O4Sc2Sr (space group Fd-3m, no. 227), mercury atom occupying a scandium lattice site, 1 in 8; LDA; net spin moment of the cell 0.971 μB; largest spin moment on one atom 0.189 μB
TmH₃ (space group P6₃/mmc), Ti_Tm, on 1 of 6 sublattice sites; PBEsol; lattice constant a 3.486 Å; lattice constant c 6.290 Å; mean distance from the doped site to its 11 nearest neighbours 1.973 Å; change in volume per atom -5.898 %
Al₄Cu₃PdLa₂ (space group C222), Fe_Cu (4-fold site), on 1 of 9 sublattice sites; PBEsol; density of states within about 0.4 eV of the Fermi level 0.692 states/eV per atom; spin polarisation near the Fermi level -0.91 %; net spin moment of the cell 0.205 μB; largest spin moment on one atom 0.291 μB
TcCs₂F₆ (space group P-3m1), Fᵢ⁰, supercell of 27 atoms; SCAN; density of states within about 0.4 eV of the Fermi level 0.798 states/eV per atom
YTa15Se8 (space group I4mm); HSE06+D3(BJ); density of states within about 0.4 eV of the Fermi level 0.413 states/eV per atom
Au₂ScYGe₂ (11-20) (space group P3m1), 8.7 Å thick; HSE06 (remark: doubtful: it includes the strain energy of another functional's geometry); surface energy 1.34 J/m2
Mg2Ga4SnGeN8 (space group Amm2); PBEsol+D3 (remark: doubtful: it includes the strain energy of another functional's geometry); energy of mixing from MgGa2SnN4 and MgGa2GeN4 in the Pmm2 structure 3.900 meV/atom
MnTi₄Se₈ (space group R-3m), Pb_Ti (site 2 of 2), on 1 of 16 sublattice sites; r2SCAN (remark: doubtful); spin polarisation near the Fermi level 42.08 %; net spin moment of the cell 25.53 μB
BiSnCuTe₃ (space group P2₁/m); PBEsol; density of states within about 0.4 eV of the Fermi level 0.261 states/eV per atom; shear modulus (Hill average) 14.37 GPa; Young's modulus (Hill average) 37.15 GPa; Poisson's ratio (Hill average) 0.292; longitudinal speed of sound in a polycrystal 2.595 km/s; transverse speed of sound in a polycrystal 1.405 km/s
TaSn3S4Se4 (space group Pm), As substituting for Se (site 1 of 3), 1 in 8; HSE06+D3(BJ); substitution energy 1.07 eV
Zn₄SSeTe₂ (space group I-4), S_Se⁰, 32-site supercell, all Δμ = 0 relative to the elemental phases; PBEsol; formation energy -0.19 eV
LaY2Ga6 (space group R-3m); SCAN; density of states within about 0.4 eV of the Fermi level 0.426 states/eV per atom
NbTiBa₂O₆ (space group P4/mmm), V_O⁰ (next to 2 Ti), supercell of 30 atoms; r2SCAN; density of states within about 0.4 eV of the Fermi level 0.323 states/eV per atom
1T-TiSe₂ (space group P-3m1), Ir_Ti, on 1 of 9 sublattice sites; rVV10; substitution energy 2.61 eV
BiLa₄AsSe₂ (space group P2/m), Pb_Bi, 25% Pb-doped; PBEsol; density of states within about 0.4 eV of the Fermi level 0.434 states/eV per atom
In₂Au₃Pd₄ (100) (space group C2/m), 8.3 Å thick; PBEsol; surface energy 1.43 J/m2
GaZnSr (11-20) (space group P6₃/mmc), 4.5 Å thick; r2SCAN+SOC (remark: doubtful); density of states within about 0.2 eV of the Fermi level 0.866 states/eV per atom
YGe₂NbO₆ (010) (space group Amm2), 6.2 Å thick; LDA (remark: doubtful: it includes the strain energy of another functional's geometry); surface energy 0.84 J/m2
Al₂GaIn₂As₅ (space group C2); optB88-vdW (remark: doubtful: it includes the strain energy of another functional's geometry); formation energy -0.40 eV/atom
CaZnGa3 (space group I-4m2), (100) surface, 6.2 Å film; HSE06 (remark: doubtful: it includes the strain energy of another functional's geometry); surface energy 0.95 J/m2
Nb₂CN (space group P-6m2), Cl_C, on 1 of 8 sublattice sites; HSE06; density of states within about 0.4 eV of the Fermi level 0.271 states/eV per atom
fcc Fe (space group Fm-3m), Zn_Fe, on 1 of 27 sublattice sites; optB88-vdW (remark: doubtful: it includes the strain energy of another functional's geometry); substitution energy -0.39 eV
InZn₂Au₂ (100) (space group P4/mbm), 7.8 Å thick; HSE06; calculated band gap 0.00 eV
GaInAg₂O₄ (space group P-3m1), Se_O (next to 1 Ag and 3 Ga), on 1 of 16 sublattice sites; r2SCAN; lattice constant a 3.181 Å; lattice constant c 12.83 Å; mean distance from the doped site to its 4 nearest neighbours 2.374 Å; change in volume per atom 4.984 %